{"formula": "hexagonal LaScCu₄", "sg": "P6/mmm, #191", "xc": "PET-OMat-S (machine-learned potential)", "bulk modulus K [GPa]": 77}
{"formula": "hexagonal Y₃Ir₂In₄", "sg": "P-6, #174", "xc": "HISS", "bulk modulus K [GPa]": 97}
{"formula": "monoclinic ordered Zn₀.₅Hg₀.₅Se", "sg": "Cm, #8", "xc": "MACE-MPA-0 (machine-learned potential)", "bulk modulus K [GPa]": 47}
{"formula": "tetragonal Rb₂PBr₅", "sg": "I4mm, #107", "xc": "GGA-PBEsol", "bulk modulus K [GPa]": 12}